DFT results

When orthorhombic Zn$_{2}$MgTe$_{3}$ (space group Imm2, #44) is calculated with r2SCAN, the magnetic moment is 0.00 μB/atom.

We ran r²SCAN+rVV10 on monoclinic HfMo$_{2}$O$_{8}$ (hafnium molybdate) (space group C2/m, #12) and found that its magnetic moment is 0.00 μB/atom.

When orthorhombic Cd$_{3}$Pb$_{2}$O$_{7}$ (space group Cmc2$_{1}$, #36) is calculated with r²SCANh, the magnetic moment is 0.00 μB/atom.

When monoclinic In$_{3}$PdSr$_{2}$ (space group Cm, #8) is calculated with r2SCAN, the magnetic moment is 0.00 μB/atom.

When monoclinic MoSc$_{3}$N$_{4}$ (space group P2/c, #13) is calculated with r2SCAN, the magnetic moment is 0.00 μB/atom.

We ran r2SCAN on rhombohedral Ti$_{5}$Si (space group R32, #155) and found that its magnetic moment is 0.00 μB/atom.

We ran PBEsol on monoclinic Rh$_{3}$Sc$_{2}$Ge$_{5}$ (space group C2/c, #15) and found that its magnetic moment is 0.00 μB/atom.

When tetragonal Sn$_{2}$Ag$_{6}$Sr (space group P4/mmm, #123) is calculated with r2SCAN, the magnetic moment is 0.00 μB/atom.